First-principles data

formula  symmetry  system  method  N(E) within ~0.4 eV of E<sub>F</sub> [states/eV per atom]
tetragonal PbRhIrSc<sub>3</sub>  I4/mmm  ordering with I4/mmm symmetry, 100% of pairs unlike  DFT-LDA  0.599
rhombohedral Zr<sub>2</sub>Al<sub>4</sub>C<sub>5</sub>  R-3m  (10-10) plane strained biaxially by +0.75%  vdW-DF2  0.164